Calculated properties

Li2HgSnSSe3 (Cm) | r2SCAN | speed of sound (shear waves, polycrystal) 1.734 km s⁻¹ | θD from elastic constants 196.8 K
Zn2GeTe4 (No. 82) | r2SCAN | atomic volume 30.3 A^3/atom
ZnInAlSe3Te (No. 1) | r2SCAN | me* 0.18 mₑ
Ba2ScO3F (No. 129), -2.4% [001] uniaxial strain, lateral dimensions fixed | HSE06 | ⟨dNN⟩ 2.257 Å | shortest O–X distance (X in the first shell) 1.979 Å | maximum distance from O to its first-shell neighbors 2.085 Å